[ωB97X-D3(BJ)] gaseous SiHMe⁺, doublet, cation of: hydrido(methyl)silicon: zero-point energy = 1.145 eV, ω_min (harmonic) = 154 cm⁻¹, highest harmonic frequency ω_max = 3182 cm⁻¹
[ωB97X-D3(BJ)] gaseous SiCl(NMe2), name: chloro(dimethylamido)silicon: zero-point energy = 2.325 eV
[ωB97X-D3(BJ)] gaseous CClI2⁻, singlet, anion of: chlorodiiodomethyl radical: zero-point energy = 0.124 eV
[ωB97X-D3(BJ)] gaseous W(CO)4(NH3)⁺, doublet, cation of: amminetetracarbonyltungsten: zero-point energy = 1.941 eV